Simulation summary

Fe4Pt3Ni5 [Amm2, #38] was studied in r2SCAN+rVV10, where its electronic density of states near the Fermi level (within about 0.4 eV) equals 0.704 states/eV per atom, its DOS spin polarization near EF equals -62.65 % and its largest local spin magnetic moment μ_spin equals 3.292 μ_B.

Within r²SCAN, neutral V_As (site 4 of 4) in Ga2AlBAs4 [Cm, #8] (48-atom supercell) (remark: doubtful: the result may have an error that comes from the set-up or the analysis) is found to have a mean outward NN displacement Δr around the defect of 0.504 Å.

Within GGA-PBEsol, ScInGa2Al3N7 [Cm, #8] is found to have a mixing enthalpy with respect to Cm ScGa3Al3N7 and Cm ScIn3Al3N7 of 2.101 meV/atom and a directionally averaged hole effective mass (harmonic mean) of 1.156 m_0.

Within HISS, InSb3STe5 [Cm, #8] is found to have a theoretical Eg^dir of 0.876 eV.

A sheet of NiTeS [P3m1] (1 layer) was studied in MGGAC (remark: doubtful), where its work function φ equals 4.68 eV.

Within HSEsol, Sr2SnS3(001) [C2/c, #15] (15.9 Å thick film) is found to have an ionization potential of 3.92 eV.

Within r²SCAN, neutral Ta_As (next to 4 As, 4 Ta and 1 V) in TaVSi2As2 [P4mm, #99] (24-atom simulation cell, with respect to the elemental phases) is found to have a defect formation enthalpy ΔHf of 3.02 eV.

Within r²SCAN, ordered Mg0.5Cd0.5S0.5Se0.5 [Pmc21, #26] is found to have a bulk modulus B of 56 GPa.